Calculated properties

crystal; symmetry; method; E_f [eV per atom]
ZnSc2CrO6; R3, no. 146; r2SCAN+U; -2.8